Simulation summary

NdMoO4Cl in Pbam | DFT (r2SCAN) | nearest-neighbour Mo–O distance 1.74 Å | nearest-neighbour Nd–O distance 2.40 Å | nearest-neighbour Nd–Cl distance 2.79 Å
SnNbS2 in P63/mmc | DFT (r2SCAN) | lightness in the CIE L*a*b* color space 68 | a* 5 | b* -4 | chroma (C*ab) 7
C13H16O4 in P21 | r2SCAN+rVV10 | ΔE_hull 209 meV atom⁻¹ | E_coh 4.77 eV/atom | density 1.39 g/cm³
CrCo5Ga4 in P4/mmm | DFT (r2SCAN) | lightness in the CIE L*a*b* color space 75 | a* -1 | b* -1 | chroma (C*ab) 1
Ce4IrBr5 in C2/m | r2SCAN+U | 5d orbital population per Ce atom (occupied states) 1.9 | DOS-weighted average of E − EF over occupied Ce 5d states -3.02 eV | 4f orbital population per Ce atom (occupied states) 1.2 | DOS-weighted average of E − EF over occupied Ce 4f states -1.44 eV | 5d orbital population per Ir atom (occupied states) 7.8 | DOS-weighted average of E − EF over occupied Ir 5d states -3.18 eV
SrSc2Te4 in Cmcm | hybrid DFT (HSE06) | theoretical Eg^dir 1.30 eV | theoretical Eg (with SOC) 0.47 eV | theoretical SOC-corrected minimum direct gap 1.05 eV
ScZr2Cu in P4mm | DFT (r2SCAN) | magnitude of the Cu quadrupole coupling constant 10.4 MHz | max. NQR freq. (Cu) 5.19 MHz
CaAu2Zn10 in Fmmm | DFT (r2SCAN) | E_form -0.19 eV/atom
MgBi2 in I4/mmm | r2SCAN+rVV10 | E_form -0.03 eV/atom
Sc2Fe2GeSiC in Cm | DFT (r2SCAN) | logarithmic volume derivative of the magnetic moment 1.47 | incompressibility K 124 GPa
ScMnSb2 in P4/nmm | DFT (r2SCAN) | 5p orbital population per Sb atom (occupied states) 3.8 | DOS-weighted average of E − EF over occupied Sb 5p states -3.46 eV
BaCrRuP2 in I-4m2 | DFT (r2SCAN) | 3p orbital population per P atom (occupied states) 3.9 | DOS-weighted average of E − EF over occupied P 3p states -3.99 eV
V3W in Fm-3m | DFT (r2SCAN) | interband ε2 at 3 eV 21 | interband ε2 at 5 eV 15
Zr4Ni3Al16 in P4/mmm | DFT (r2SCAN) | zz component of the Zr electric-field-gradient tensor in its principal axis system 3.07 ×10²¹ V/m² | asymmetry parameter of the electric field gradient at Zr 0.27 | magnitude of the Zr quadrupole coupling constant 13.0 MHz | max. NQR freq. (Zr) 3.86 MHz
Bi2Te2S in R3m | r2SCAN+rVV10 | shear modulus of elasticity 18.8 GPa | Young's modulus E 47.5 GPa | Poisson's ratio 0.27 | density 7.39 g/cm³ | incompressibility K 31.4 GPa | universal anisotropic index 1.5 [measured: Bi2Te2S (tetradymite, R-3m): density = 7.3 g/cm³]
perovskite-type RbNbO3 in Amm2 | DFT (r2SCAN) | ΔE_hull 28 meV atom⁻¹ | E_coh 5.84 eV/atom | density 5.45 g/cm³